{"compound": "OsSbSe", "space_group": "P21, #4", "method": "r²SCAN+rVV10", "shear modulus [GPa]": 95, "E [GPa]": 233}